Task: estimate the DFT-HSE06 result for Tc on Al's site in wurtzite AlN in P63mc (charge +2, spin 1, about C3v symmetry, nucleus: N with 1 Tc at 1.89 Å and 3 Al at 1.95 to 1.97 Å, 1.89 Å from the atom with the most spin, mean of 3 alike).
Answer: nitrogen-14 hyperfine interaction tensor eigenvalue closest to zero -0.83 MHz, intermediate-magnitude principal value of the ¹⁴N hyperfine tensor 2.16 MHz, principal ¹⁴N hyperfine coupling constant of largest magnitude -4.55 MHz and part of the ¹⁴N hyperfine constant a_iso due to core-electron spin polarization -1.76 MHz

Task: estimate the PBE0-D3(BJ)//ωB97X-D3(BJ) result for Pt(CH3)2(CO)2 + SiF2 → Pt(SiF2CH3)(CH3)(CO)2 (insertion, gas phase) (remark: the same calculation in ωB97M-V missed its lab check on transition metals' reaction enthalpies).
Answer: ΔH_rxn at 298 K -249.2 kJ/mol